Ga2AsBi in I-42d by PBEsol (remark: without LO-TO splitting) => top zone-centre optical mode 245 cm-1